1. S5SnTeTi2 (P1): optB86b-vdW density of states within about 0.2 eV of the Fermi energy 0.228 states/eV per atom
2. Pb4S4SeSn (R-3m), (0001) biaxial strain, ε∥ = +2%, ε⊥ = 0: DFT (r2SCAN) minimum optical phonon frequency ω_min at the Γ point (imaginary modes negative) -76.12 cm⁻¹
3. AlGaNbTi (Pmmm), under biaxial strain of -2% in the (100) plane: hybrid DFT (HSE06) minimum optical phonon frequency ω_min at the Γ point (imaginary modes negative) 164.2 cm⁻¹
4. strontium monosilicide (SrSi) (R-3m): DFT (r2SCAN) phonon-limited basal-plane resistivity at 300 K 11.33 μΩ·cm, phonon contribution to the c-axis resistivity at 300 K 159.7 μΩ·cm, λe-ph 0.390, electron mean free path λ (300 K) 14.48 nm
5. B2LiRu2 (P4/mbm): MACE-MPA-0 (machine-learned potential) minimum optical phonon frequency ω_min at the Γ point (imaginary modes negative) 132.3 cm⁻¹
6. BaMg2As2 (I4/mmm): DFT (PBEsol) K0 44 GPa
7. B1 gallium(III) nitride, under biaxial strain of +1.5% in the (110) plane: GFN1-xTB (tight binding) strain energy Es 3.154 meV per atom, avg. in-plane stress (+ = tension) 2.865 GPa
8. Cu2B2SSe3 (C2): DFT (PBEsol) E_form -0.20 eV per atom
9. HgPSb (Cm): r2SCAN+D3(BJ) (remark: without LO-TO splitting) highest Γ-point phonon frequency 355 cm⁻¹
10. AlGeTe2 (R-3m): hybrid DFT (HSE06) E_form -0.14 eV per atom
11. GaAl3As2PSb (Pm), +0.5% biaxial strain in the (001) plane: PET-OMAD-S (machine-learned potential) (remark: without LO-TO splitting) highest Γ-point phonon frequency 396 cm⁻¹
12. AsB2K6P3 (P1): DFT (r2SCAN) CBM effective mass 0.68 mₑ